Computed values

Calculations on CdRh5 in P4/mmm, #123 (+1.2% axial strain in the [110] direction) with WC yield a calculated band-gap energy of 0.0 eV.

With HSE, we obtain for ordered In0.25Al0.75P in P-4m2, #115 (under 2 GPa pressure) a calculated smallest valence-to-conduction band gap at the same k-point of 2.248 eV.

With GGA-PBEsol, we obtain for AgHg2LuS2Se2 in Cm, #8 (remark: without LO-TO splitting) a highest Γ-point phonon frequency of 293 cm^-1.

With r²SCAN, we obtain for CoLaP in I4_1md, #109 ((001) biaxial strain, ε = -1.6%) an out-of-plane strain normal to (001) of 1.488 %.

Calculations on CdI4Li2 in I-42m, #121 with HSE (remark: without LO-TO splitting) yield a highest Γ-point phonon frequency of 279 cm^-1.

With r2SCANh, we obtain for Cd3PbS4 in Cm, #8 a volume per atom of 26 Å^3/atom.

Calculations on MoVS4 in P2/m with LDA (remark: doubtful: it includes the strain energy of another functional's geometry) yield a formation energy from the elements of -0.9 eV/atom.

With HSE, we obtain for IrO2 in P4_2/mnm, #136 (strained +1.12% in shear between [100] and [001]) an electronic density of states near the Fermi level (within about 0.2 eV) of 0.375 states/eV per atom, an energy relative to the unstrained structure of 0.523 meV/atom and a shear stress σ_s of 1.428 GPa.

Calculations on ordered Sc0.25In0.5Al0.25N in Amm2, #38 with r²SCAN yield a maximum distance from Sc to its first-shell neighbors of 2.109 Å.

Calculations on AlGeNi in F-43m, #216 (+2.4% axial strain in the [110] direction) with r²SCAN yield a frequency of the lowest Γ-point optical mode (negative values denote imaginary frequencies) of 198.0 cm^-1.

Calculations on AuCuRb2Se2 in C2/m, #12 (-1% axial strain in the [100] direction) with r²SCAN yield an ε_s of 7.

With vdW-DF-cx, we obtain for NiRhY in Imma, #74 a volume per atom of 16 Å^3/atom.

Calculations on AgAs2In3Te2 in P-4m2, #115 with GGA-PBEsol yield a G_H of 18.38 GPa, a Hill-averaged Young's modulus of 49.08 GPa, a second-order elastic constant C11 of 77.49 GPa, a second-order elastic constant C12 of 29.39 GPa, a second-order elastic constant C13 of 41.53 GPa and a second-order elastic constant C33 of 66.65 GPa.

With HSE, we obtain for ordered RbLiSe0.5Te0.5 in P4mm, #99 (remark: doubtful: it includes the strain energy of another functional's geometry) a formation energy from the elements of -1.2 eV/atom.

Calculations on ordered Ga0.4Al0.6As in Cm, #8 (under 1 GPa pressure) with GGA-PBEsol (remark: without LO-TO splitting) yield a highest Γ-point phonon frequency of 369 cm^-1.

With LDA, we obtain for NSc2Si2Y2 in I4/mmm, #139 (in the Y2Sc2Ge2N lattice) a calculated band-gap energy of 0.0 eV.

Calculations on AlMg2Y3 in P4/mmm, #123 with SCAN yield an electronic density of states near the Fermi level (within about 0.2 eV) of 0.856 states/eV per atom.

With AM05, we obtain for Al2GaIr3Rh3Sc3 in Imm2, #44 an electronic density of states near the Fermi level (within about 0.4 eV) of 0.241 states/eV per atom.

Experimentally, unstrained O2Pb (β, P42/mnm) has an optical gap of 1.7 eV. With HSE, we obtain for O2Pb in I4_1/amd, #141 ((100) biaxial strain, ε = -1.5%) a calculated band-gap energy of 0.8 eV.

Calculations on SrLa3Zn2 in P4/mmm with GGA-PBEsol yield a ρλ figure of merit for c-axis transport of 21.01 10⁻¹⁶ Ω m², an isotropic Poisson ratio (VRH) of 0.253, a polycrystalline longitudinal sound velocity of 3.152 km s⁻¹, a v_t (polycrystal) of 1.812 km s⁻¹ and a θ_D^el of 191.1 K.

With BEEF-vdW, we obtain for AlCoIrZr in F-43m, #216 a frequency of the lowest Γ-point optical mode (negative values denote imaginary frequencies) of 161.6 cm^-1.

With PET-MAD-S 1.6 (machine-learned potential), we obtain for CaF6Rb2Zn in Fm-3m, #225 (remark: without LO-TO splitting) a highest Γ-point phonon frequency of 492 cm^-1.

With HSE, we obtain for LaZr3 in P4/mmm a volume per atom of 27 Å^3/atom.

Calculations on Ta2Ru in P-3m1 with r²SCAN yield a phonon-limited basal-plane resistivity at 300 K of 12.81 μΩ·cm, a phonon-limited resistivity along the c axis at 300 K of 11.03 μΩ·cm, a λ_ep of 0.264 and an electron mean free path at 300 K of 15.17 nm.

Calculations on double perovskite Ba2BiLuO6 with r2SCAN0 yield a calculated smallest valence-to-conduction band gap at the same k-point of 4.533 eV.

Calculations on Al2Ru7 in P-3m1, #164 with GGA-PBEsol yield a bulk elastic modulus of 265 GPa.

Calculations on Nb6Pt3CuNi2 in C2/m with r2SCAN+rVV10 yield a volume per atom of 15 Å^3/atom.

With r²SCAN, we obtain for chalcopyrite As2MgSi in I-42d, #122 (remark: without LO-TO splitting) a highest Γ-point phonon frequency of 392 cm^-1.

With PET-OMAD-S (machine-learned potential), we obtain for Au2CdScSi2 in P-6m2, #187 a frequency of the lowest Γ-point optical mode (negative values denote imaginary frequencies) of 76.07 cm^-1.

Calculations on ordered Sr2Zn0.5Cd0.5As2 in Cm, #8 with rev-vdW-DF2 yield a direction-averaged hole mass m_h (harmonic mean) of 0.220 m₀.

Calculations on As2PSr3 in P-62m, #189 with r2SCAN+rVV10 yield a direction-averaged hole mass m_h (harmonic mean) of 0.583 m₀.

Calculations on B2Ga2P3Sb in R3m, #160 with PET-MAD-S 1.6 (machine-learned potential) yield a G_H of 69.58 GPa, a Hill-averaged Young's modulus of 169.9 GPa, a second-order elastic constant C11 of 202.1 GPa, a second-order elastic constant C12 of 55.67 GPa, a second-order elastic constant C13 of 39.73 GPa and a second-order elastic constant C33 of 240.1 GPa.